compound; symmetry; case; functional; remark; result
amorphous CaMgSi2O6; -; reaction Ca-O + NH3 → Ca-NH2 + H-O of one molecule with one Ca-O bond, at one 2.31 Å bond picked for a low transition state and for a low product, with the attacked Ca bonded to 6 O, and the leaving O to 1 Si and 2 Ca at angles of 108° and 132° to the bond, at the transition state; r2SCAN+rVV10; "a learned potential made the glass; other bonds change too; the attacked bond doesn't fully break"; "imaginary wavenumber with the rest of the glass held still 354 cm-1; distance from the attacked Ca to the leaving O 2.54 Å; distance from the attacked Ca to the molecule's N 2.47 Å; distance from the molecule's N to the transferred H 1.71 Å; distance from the leaving O to the transferred H 1.00 Å"
YAl3N4; Cm; B interstitial, atomically ordered alloy; HSE06 hybrid DFT; -; distance from the B atom to its nearest neighbour, N (charge +2) 1.56 Å
hcp Ru (11-23)[1-100] symmetric tilt grain boundary containing Ge; -; Ru substitutional site, 0.6 Å off the boundary plane, 1 solute/0.83 nm²; r2SCAN meta-GGA; this method missed its lab check; segregation energy from a substitutional site in bulk Ru (negative if bound) -1.06 eV
amorphous form of Ga2O3; -; "O atom (bonded to 3 Ga; 3.39 Å from the defect) at an O vacancy (charge 0; the missing O was bonded to 3 Ga; nearest metals Ga at 1.6 Å, Ga at 1.6 Å, Ga at 2.7 Å, Ga at 3.1 Å and Ga at 3.6 Å)"; r2SCAN meta-GGA; "such values missed their lab check; a learned potential made the glass"; "quadrupole coupling C_Q of ¹⁷O 6.25 MHz; field-gradient asymmetry η 0.26"
reaction SiH3N(CH3)2* → N(CH3)2* + SiH3* on Ni-terminated δ-Ni2Si(100) (axes b < a < c) precovered with 22.9 Ni per nm²; -; 1.05 nm² of surface per periodic cell; harmonic transition-state theory on rev-vdW-DF2; "this method missed its lab check on clean surfaces' barriers; a pose with a barely broken bond is lower; an adsorbed state may be short-lived; it may split as it lands; may be too fast, as any rise to the separated fragments isn't counted"; "log10 of the forward rate constant in s⁻¹ (200 °C) 1.7; log10 of the forward rate constant in s⁻¹ (300 °C) 3.6; log10 of the forward rate constant in s⁻¹ (400 °C) 5.0"
reaction Co(acac)2* + H* → Co(acac)* + Hacac* on Si-terminated CoSi2(111) precovered with 8.1 H per nm²; -; 1.49 nm² cell, Hacac: acetylacetone (enol), acac: acetylacetonate; rev-vdW-DF2; "the layer has a lower arrangement that the search missed; the barrier may be too high, as the path starts above the reactants' lowest state; DFT didn't follow the whole path"; "Co-O distance in the transition state (breaking bond) 1.99 Å; O-H distance in the transition state (forming bond) 1.28 Å; magnitude of the transition state's imaginary frequency (rigid slab) 942 cm-1; net Bader charge on the adsorbate in the transition state -1.28 e; zero-point correction to the forward barrier -0.07 eV"
sodium at the coincidence interface joining Cu(111) to bcc Ta(110); -; one impurity atom per 0.78 nm², near-coincidence match of 14:10 surface cells, in-plane rotation 10.2°, misfit accommodated by straining the tantalum 3.1% and -2.7%; DFT (PBEsol); "the same calculation in r2SCAN missed its lab check; an idealized interface, with no sites tried inside the Ta; the conductor would break within itself first"; Rice-Wang change in the work of separation per solute atom (negative if embrittling) (solute on the Ta fracture surface) -2.47 eV
the intermediate in the aqueous cleavage of the Si-N bond of Si(OSi(OH)3)(OH)2-NHSiH3 (a cluster model of nitride with silica on it) by HF with HCl; -; "3 further explicit waters, etchant at 1 mol/L, its parts already together, associative path; at this point: adduct"; B3LYP-D4/C-PCM; -; "Si-N distance (bond to the leaving group) 1.967 Å; Si-F distance (new bond) 1.726 Å; angle between the new bond and the bond to the leaving group 177 degrees"
amorphous indium gallium zinc oxide with an atomic ratio of In:Ga:Zn = 1:4:1; -; 48 Ga atoms, pristine structure from quench run 4; LAK on r2SCAN geometries; "such values missed their lab check; a learned potential made the glass"; "mean size of the quadrupole coupling C_Q of ⁷¹Ga (over all) 15.9 MHz; mean size of the quadrupole coupling C_Q of ⁷¹Ga (over the 27 bonded to 4 O) 16.5 MHz; mean size of the quadrupole coupling C_Q of ⁷¹Ga (over the 19 bonded to 5 O) 15.2 MHz"
the reaction Ni(tmeda)Cl2* → Ni(tmeda)Cl* + Cl* on Ni/Si-terminated NiSi(111) precovered with 2.6 N(CH3)2 per nm²; -; 1.54 nm² cell, tmeda: tetramethylethylenediamine; harmonic transition-state theory on r2SCAN+rVV10//rev-vdW-DF2; "the same calculation in rev-vdW-DF2 missed its lab check on clean surfaces' barriers; the barrier may be too high, as the path starts above the reactants' lowest state; any barrier to entering the layer is left out; may be too fast, as any rise to the separated fragments isn't counted; may be bound too weakly, as this method favours another spin"; log10 of the reaction probability per collision from the gas (300 °C, if the layer doesn't block it) -4.0
alpha-GeSe; Pnma; Ta on Ge's site; DD-RSH-CAM; "a charge may not be stable; unreliable, as a larger cell changes the relaxation energy greatly"; relaxation energy (electron capture at charge +1) 0.50 eV
clean TiN(100) surface; -; "surface N atom (bonded to 5 Ti, and to Si of the adsorbate; 0.4 Å above the adsorbate-free surface's top heavy atom) beside intact adsorbed SiBr4, 0.86 nm⁻² coverage"; r2SCAN+rVV10; "partly dissociated, with a bond stretched by over 18%; at best metastable, as a reacted form is lower"; "shortest bond length N-Ti 2.24 Å; longest bond length N-Ti 2.46 Å; bond length N-Si (to the adsorbate) 1.88 Å"
clean Al(111) surface; -; Mo atom (bonded to 6 F) of intact adsorbed MoF6, 0.91 nm⁻² coverage; r2SCAN+rVV10; at best metastable, as a reacted form is lower; "shortest bond length Mo-F 1.85 Å; longest bond length Mo-F 2.15 Å; height above the adsorbate-free surface's top heavy atom 3.4 Å"
ZnEt2 adsorbed on β-Si3N4(10-10) with 4.5 NH2 and 4.5 NH per nm²; -; coverage 0.76 per nm², intact; r2SCAN+rVV10; -; "net Bader charge on the adsorbate -0.10 e; vacuum level shift on adsorption 0.19 eV"
product complex of the gas-phase ligand exchange Mo((CH3)3CN)2(N(CH3)2)2 + Al(CH3)3 → Mo((CH3)3CN)2(N(CH3)2)(CH3) + Al(N(CH3)2)(CH3)2; -; S = 0; ωB97X-D3(BJ); -; "Al-N distance (bond that the reaction forms) 1.93 Å; Al-N Mayer bond order (bond that the reaction forms) 0.60"
GaS; P63/mmc; β-GaS prototype, stretched along [0001] with all other strains free to relax; r2SCAN+rVV10; the structure may change to another form before the highest stress; "gap between the layers (at 10% tensile strain) 3.947 Å; gap between the layers (at 12.5% tensile strain) 4.144 Å"
CoSi; P213; N interstitial, p(NH3) = p(H2) = 1 bar, assuming no compound formation; r2SCAN meta-GGA; not checked against measurements; "log10 of the solubility in N atoms per host atom (100 °C) -47.4; log10 of the solubility in N atoms per host atom (400 °C) -25.7; log10 of the solubility in N atoms per host atom (800 °C) -15.5"
a Ge dangling bond (backed by three Ge) near the interface of GeO2 on Ge(001); -; 1.5 Å into the Ge from interface 2, total charge -1, reaction: Ge-H → H in one of that atom's back bonds; HISS + transition-state theory with a kT/h prefactor; "one path at one site in one model; not checked against measurements"; "log10 of the zero-point-corrected reverse rate per second (at 125 °C) 9.4; log10 of the zero-point-corrected reverse rate per second (at 400 °C) 11.1"
bare Si0.5Ge0.5(100), with buckled dimers (p(2×2)); -; "surface Ge atom (bonded to 3 Si, and to B of the adsorbate; 0.4 Å below the adsorbate-free surface's top heavy atom) beside reacted BF3 (split into BF2 (on Ge) and F (on Si)), coverage 0.82 per nm²"; r2SCAN ΔSCF on r2SCAN+rVV10 geometries; "its lab check passed, but had no case like this; one random arrangement of the alloy; a 3p hole stands in for the 3d one; other products may be lower"; "core-level Ge 3d5/2 binding energy (from the vacuum level of the adsorbate-free surface, calibrated to one measured line) 34.06 eV; core-level Ge 3d5/2 binding-energy shift (relative to the substrate's own line) 0.14 eV; initial-state part of the Ge 3d5/2 shift (relative to the substrate's own line) -0.05 eV; final-state (screening) part of the Ge 3d5/2 shift (relative to the substrate's own line) 0.19 eV"
amorphous indium gallium zinc oxide with an atomic ratio of In:Ga:Zn = 4:2:3; -; "In atom (neighbours O at 2.07, 2.09, 2.14, 2.24 and 2.28 Å; nearest metal In at 3.23 Å; 2.23 Å from the defect) at an O vacancy with one H 3.5 Å away (charge 0; as H on metal; the missing O was bonded to 1 In, 1 Ga and 2 Zn; the metals nearest to the vacant site are In at 1.7 Å, In at 2.2 Å, In at 2.3 Å, Zn at 2.9 Å and Ga at 3.4 Å)"; LAK on r2SCAN geometries; "not checked against measurements; a learned potential made the glass; the isotropic part lacks core polarization; this form is never the stable one in HSE06"; "isotropic ¹¹⁵In hyperfine coupling -1.9 MHz; principal ¹¹⁵In hyperfine value (smallest in size) -11.7 MHz; principal ¹¹⁵In hyperfine value (middle in size) -13.6 MHz; principal ¹¹⁵In hyperfine value (largest in size) 19.6 MHz"
non-crystalline Ga-Zn oxide of metal composition Ga:Zn = 5:1; -; "O atom (bonded to 3 Ga; 3.18 Å from the defect) at an O vacancy (charge +2; the missing O was bonded to 3 Ga; nearest metals Ga at 1.8 Å, Ga at 2.4 Å, Ga at 2.6 Å, Ga at 2.9 Å and Ga at 3.3 Å)"; r2SCAN meta-GGA; "not checked against measurements; a learned potential made the glass; includes a lasting rearrangement of the glass; without the cell's charged background, about 0.2 eV higher per unit of positive charge; with the core hole its sign may differ"; "initial-state O 1s binding-energy shift (relative to its element's mean in the defect-free film) 0.23 eV; initial-state O 1s binding-energy shift (relative to the same atom without the defect) -0.28 eV"
β-ZrF4(100) slab with one ZrF4 unit added; -; reaction ZrH* + F* + H2(g) → ZrH2* + HF(g) at the added Zr atom (originally bonded to 6 F), simulation cell with a 1.54 nm² cross-section parallel to the surface; ωB97M-V//r2SCAN+rVV10; not checked against measurements; reaction energy of the ligand's uptake 1.75 eV
ZrAl3; I4/mmm; D0_23 structure; r2SCAN meta-GGA; -; "Bader charge of Al (on the site beside 8 Al and 4 Zr, the lower of its 2 distinct values) -0.33 e; Bader charge of Al (on the site beside 8 Al and 4 Zr, the higher of its 2 distinct values) -0.23 e; Bader charge of Al (on the site beside 4 Zr and 8 Al) -0.25 e; Bader charge of Zr (on the site beside 12 Al) 0.80 e"
Si dangling bond with back-bonds to two Si and one Ge near the interface between the HfO2/SiO2 bilayer and Si0.75Ge0.25(001) pseudomorphic to Si; -; 0.4 Å into the Si0.75Ge0.25 from interface 1, the upper (001) face of Si0.75Ge0.25 against SiO2, total charge 0, reaction: Si• + HCl → Si-Cl + H; r2SCAN meta-GGA; "one path at one site in one model; the released atom ends up bonded, not free; an end point may not be fully relaxed; not checked against measurements"; "energy of the initial state relative to the neutral dangling bond alone and HCl in the gas -0.62 eV; energy of the transition state relative to the neutral dangling bond alone and HCl in the gas 0.62 eV"
Co/Nb(100) (single adatom); -; -; transition-state theory on PBEsol with r2SCAN+rVV10's prefactor; "the same calculation in r2SCAN+rVV10 missed its lab check on barriers; the prefactor is assumed, and may be tenfold off"; "rate per path of exchange with a surface atom (25 °C) 5e-10 s⁻¹; rate per path of exchange with a surface atom (100 °C) 1.2e-05 s⁻¹; rate per path of exchange with a surface atom (250 °C) 1.2 s⁻¹; rate per path of exchange with a surface atom (400 °C) 690 s⁻¹"
β-PbF2 (111) surface; -; reaction Pb(NH3)* + 2 F* → Pb vacancy + PbF2(NH3)(g) at a top Pb atom (originally bonded to 7 F), simulation cell with a 1.35 nm² cross-section parallel to the surface; ωB97M-V//r2SCAN+rVV10; "not checked against measurements; the vacancy's form may be peculiar to r2SCAN+rVV10"; desorption energy of the etch product 2.50 eV
H/Ge(001)-(2×1) (fully covered apart from the reacting sites); -; band of the antisymmetric B-H stretch of BH2 bonded to two Ge (one mode per cell) at the reacting site after the step B2H6(g) → BH3* + BH3(g) (at the two atoms of one dimer (bare Ge and bare Ge)), cell covering 2.6 square nanometres; DFT (PBEsol); the product may have lower forms; mean length of the stretching bonds 1.208 Å
dried amorphous SiO2, with strained, exposed Si and 1.4 free OH per nm²; -; "Cl atom (bonded to Hf, and to Si of the surface; Cl-Hf 2.69 Å, Cl-surface Si 2.26 Å) of intact adsorbed HfCp2Cl2, coverage 0.69 per nm²"; r2SCAN on r2SCAN+rVV10 geometries; "one small patch, and a learned potential made the glass; the surface is metastable, as it has a lower form"; "Bader charge of Cl (ground state) -0.70 e; Bader charge of Cl (with the core hole, counting its charge) 0.00 e; adsorbate's gain of Bader electrons with the core hole (which overstates the charge transfer) 0.16"
non-crystalline In-Ga oxide of metal composition In:Ga = 1:1; -; "In atom (bonded to 5 O; 3.86 Å from the defect) at an O vacancy with one H 2.4 Å away (charge -1; as H on metal; the missing O was bonded to 1 In and 2 Ga; the metals nearest to the vacant site are Ga at 1.3 Å, In at 1.9 Å, Ga at 2.2 Å, Ga at 3.6 Å and In at 3.6 Å)"; HSE06 on r2SCAN geometries; "such values missed their lab check, which had only other elements; a learned potential made the glass; metals trap two of the electrons, and in HSE06 such forms are almost never as stable as charge +1"; quadrupole coupling C_Q of ¹¹⁵In 233 MHz
Si replacing W at the (211) twin in C11b-structured WSi2; -; Γ = 1/0.85 nm⁻² (antisite atoms); RPBE; not checked against measurements; segregation energy from a substitutional site in bulk WSi2 (negative if bound) (most stable site) -2.13 eV
non-crystalline Al2O3 layer over a non-crystalline InGaZn4O7 underlayer; -; "O atom (bonded to 1 Al at 1.91 Å, 1 Zn at 2.05 Å and 2 In at 2.17 to 2.28 Å; 2.5 Å from the defect's centre; 0.5 Å into the amorphous InGaZn4O7 from the interface) at interstitial O (charge -2; 0.6 Å into the amorphous Al2O3 from the interface) in a stack"; PBEsol ΔSCF on HSE06 geometries; "atoms' shifts narrowly missed their lab check; one small model of the interface; includes a wider rearrangement of the stack"; "core-level O 1s binding-energy shift (relative to the mean line inside the amorphous InGaZn4O7 without the defect) -0.39 eV; initial-state part of the O 1s shift (relative to the mean line inside the amorphous InGaZn4O7 without the defect) -0.59 eV; final-state (screening) part of the O 1s shift (relative to the mean line inside the amorphous InGaZn4O7 without the defect) 0.20 eV"
rutile TiO2; -; Ta substituting for Ti, charge 0, spin 1/2, about C2v symmetry, nucleus: Ti with 6 O at 1.93 to 2.00 Å, 3.56 Å from the atom with the most spin, mean of 2 alike; r2SCAN on HSE06 geometries; the defect's images may have set the spin's place; net spin on the atom (in its Voronoi cell) 0.025 electrons